Calculated properties

We ran r²SCAN with spin–orbit coupling on electrons in HfGeTe [P4/nmm] (remark: The undoped crystal's own electrons and holes change the coefficient by 10 μV/K or more up to 10²¹ per cm³ at 300 K, up to 10²¹ at 600 K and up to 10²¹ at 900 K, and the second set's often at heavier doping and lower temperature too. Those values, of which some even have their sign reversed, hang on the overlap, and on giving electrons and holes the same relaxation time. r2SCAN can close a real gap. HSE06 gives these bands no gap) and found that its Seebeck coefficient (1e+21 cm⁻³ doping, 900 K) is 1 μV K⁻¹.
We ran DFT (r2SCAN) on monoclinic Sc₂Pd₈Au [C2/m, No. 12] and found that its absolute value of eQV_zz/h at the gold nucleus is 50.0 MHz and its highest Au NQR frequency is 28.4 MHz.
When monoclinic Cs₂UMo₃O₁₂ [P2/c, No. 13] is calculated with r²SCAN+U, the net magnetic moment μ is 0.11 μB/atom.
We ran DFT (r2SCAN) on orthorhombic Mn₃Fe [Immm, No. 71] and found that its universal anisotropy index A^U is 1.4.
When hexagonal Ti₆FeS₂ [P-62m, No. 189] is calculated with r²SCAN with spin–orbit coupling, the iron orbital moment m_orb for S ∥ c is 0.023 μ_B and the Fe orbital moment for magnetization along the a axis is 0.020 μ_B.
When KAuS2 [P4/mbm] is calculated with r²SCAN+rVV10, the principal EFG component Vzz at the Au site is 23.2 ×10²¹ V/m² and the EFG asymmetry parameter η at the Au site is 0.45.
When holes in MoTe2 [P-6m2] is calculated with HSE06 with spin–orbit coupling, the (S²σ/τ)_max at room temperature is 8.1 ×10¹⁰ W/(m K² s), the (S²σ/τ)_max at T = 600 K is 18 ×10¹⁰ W/(m K² s) and the (S²σ/τ)_max at T = 900 K is 32 ×10¹⁰ W/(m K² s).
When Cl on O's site in Rh2O3 [Pbcn] (site 8d at 0.15 0.11 0.39, in the growth that favours it most) is calculated with r²SCAN with HSE06 band edges (remark: further charges may be stable), the formation energy at the VBM for charge state +1 is 1.04 eV.
We ran DFT (r2SCAN) on rhombohedral PdAlO₂ [R-3m, No. 166] and found that its luminous transmittance of a 10 nm thick film is 62 %.
We ran DFT (r2SCAN) on tetragonal Sc₂FeGa [P4/mmm, No. 123] and found that its mean combined spin moment of each Fe atom and the polarization it induces is 1.34 μ_B.
When orthorhombic SrLa₄Bi₅ [Immm, No. 71] is calculated with r²SCAN+rVV10, the density of states at the Fermi level with spin-orbit coupling is 0.34 per eV per atom.
When tetragonal K₂AgAuF₆ [I4/mmm, No. 139] is calculated with r²SCAN shifted to the HSE06 gap, the α at 589 nm (direct transitions only) is 34 per μm.
When monoclinic Cs₄Rb₂AuO [Cm, No. 8] is calculated with DFT (r2SCAN), the net magnetic moment μ is 0.05 μB/atom.
When Si (110) contacted by TaN is calculated with DFT (r2SCAN), the specific interfacial energy is 0.55 J/m2.
When Ir-193 Moessbauer spectrometry of cubic ScCoIrAl [F-43m, No. 216] is calculated with DFT (r2SCAN), the quadrupole splitting ΔEQ of Ir is 0.50 mm/s, the principal EFG component Vzz at the Ir site is 3.26 ×10²¹ V/m² and the EFG asymmetry parameter η at the Ir site is 0.00.
When beta-manganese dioxide (T = 600 K) is calculated with r²SCAN+U, the lattice thermal conductivity along the a axis is 19 W m-1 K-1 and the lattice thermal conductivity κl in the b direction is 19 W m-1 K-1.
We ran DFT (r2SCAN) on LaIrAl4Si2 [P4/mmm] and found that its absolute value of eQV_zz/h at the iridium nucleus is 196 MHz and its highest Ir NQR frequency is 98.2 MHz.
When Ag2AuF6 [C2/c] is calculated with DFT (r2SCAN), the principal EFG component Vzz at the Au site is -11.6 ×10²¹ V/m², the EFG asymmetry parameter η at the Au site is 0.58, the absolute value of eQV_zz/h at the gold nucleus is 153 MHz and the highest Au NQR frequency is 80.9 MHz.
When triclinic NiSnOS [P-1, No. 2] is calculated with DFT (r2SCAN), the effective electron mass at 10° to the [1−10] direction is 0.71 mₑ, the effective electron mass at 12° to the [110] direction is 0.91 mₑ and the electron effective mass me* at 15° from the (001) normal is 3.9 mₑ.
We ran hybrid DFT (HSE06) on H at an interstitial site in chalcopyrite zinc germanium arsenide and found that its E(+/-) - E_VBM is 0.81 eV and its E_CBM - E(+/-) is 0.22 eV.
We ran DFT (r2SCAN) on Tm3AuO6 [P-1] and found that its principal EFG component Vzz at the Au site is 11.9 ×10²¹ V/m², its EFG asymmetry parameter η at the Au site is 0.60, its absolute value of eQV_zz/h at the gold nucleus is 157 MHz and its highest Au NQR frequency is 83.2 MHz.
We ran DFT (r2SCAN) on orthorhombic TaCoRuIr [Pmmm, No. 47] and found that its TN is 283 K, its ΘCW is -248 K, its largest spin-wave velocity is 99 km s⁻¹ and its min. magnon speed is 59 km s⁻¹.
When monoclinic Y₈PdZn₂ [C2/m, No. 12] is calculated with DFT (r2SCAN), the product of resistivity and electron mean free path along the least favourable axis is 67.7 ×10⁻¹⁶ Ω m².
When Nb2MnFe3 [P63/mmc] is calculated with r²SCAN with spin–orbit coupling, the manganese orbital moment m_orb for S ∥ c is -0.004 μ_B, the iron orbital moment m_orb for S ∥ c is 0.044 μ_B, the Mn orbital moment for magnetization along the a axis is 0.001 μ_B and the Fe orbital moment for magnetization along the a axis is 0.045 μ_B.